{"formula": "N2H4 adsorbed on the (0001) face of ruthenium already covered with 1.3 cyclopentadienyl ligands per square nanometer", "case": "periodic surface cell of 1.59 square nanometres", "xc": "rev-vdW-DF2", "d_min(N–Ru), adsorbate N to surface Ru [angstrom]": 2.19, "internal N-H bond length of the adsorbate [angstrom]": 1.03, "r(N–N) within the adsorbate [angstrom]": 1.48}